Task: estimate the r²SCAN result for the (3 3 1) surface plane of spinel cadmium aluminate (space group Fd$\bar{3}$m) (remark: may be polar).
Answer: surface energy 1.62 J/m^2

Task: estimate the r²SCAN result for the (1 0 1) surface plane of tetragonal Ru1 Zn4 (space group I4/m).
Answer: surface energy 1.42 J/m^2

Task: estimate the r2SCAN+U result for the (100) surface of orthorhombic LaFeO3 (space group Pnma).
Answer: surface energy 1.21 J/m^2

Task: estimate the r²SCAN result for the (1 3 $\bar{1}$) surface plane of monoclinic KN$_{3}$O$_{4}$ (potassium dinitramide) (space group P2$_{1}$/c).
Answer: surface energy 0.13 J/m^2

Task: estimate the r²SCAN result for the (1 1 0) surface plane of monoclinic Ca2 Ni3 O8 (space group C2/m) (NSP calculation) (remark: may be polar).
Answer: surface energy 1.52 J/m^2

Task: estimate the r²SCAN result for the (21-32) surface of Y5Ga3 (space group P63/mcm).
Answer: surface energy 1.17 J/m^2

Q: What does r²SCAN give for the (120) surface of Cd4ZnS5 (space group I-4)?
A: The surface energy is 0.48 J/m^2.

Q: What does r²SCAN give for the (1 1 4) surface plane of tetragonal Be3 Rh4 Si1 (space group I4/mmm)?
A: The surface energy is 2.46 J/m^2.

Task: estimate the r²SCAN result for the (1 1 0) surface plane of cubic Au2 Cd1 Zr1 (space group Fm$\bar{3}$m).
Answer: surface energy 1.31 J/m^2

Q: What does r²SCAN give for the (0 0 1) surface plane of orthorhombic Hf3 Rh4 Si4 (space group Immm)?
A: The surface energy is 2.16 J/m^2.

Task: estimate the r²SCAN result for the (12$\bar{3}$2) surface plane of rhombohedral Mn1 Ni3 Sc1 Zr1 (space group R3m).
Answer: surface energy 2.04 J/m^2

Task: estimate the r²SCAN result for the (20$\bar{2}$1) surface plane of ε-NiIn (space group P6/mmm) (NSP calculation).
Answer: surface energy 1.33 J/m^2

Q: What does r²SCAN give for the (10$\bar{1}$2) surface plane of hexagonal Mn3 Pt1 (space group P6$_{3}$/mmc)?
A: The surface energy is 1.74 J/m^2.

Q: What does r²SCAN give for the (1 1 $\bar{2}$) surface plane of monoclinic B2 Mg1 O6 Sr2 (space group C2/m)?
A: The surface energy is 0.74 J/m^2.

Task: estimate the r²SCAN result for the (10$\bar{1}$0) surface plane of hexagonal As2 Co1 Zr6 (space group P$\bar{6}$2m) (NSP calculation).
Answer: surface energy 1.62 J/m^2

Q: What does r²SCAN give for the (1 1 0) surface plane of cubic Al12 Mg16 Ti1 (space group I$\bar{4}$3m)?
A: The surface energy is 0.69 J/m^2.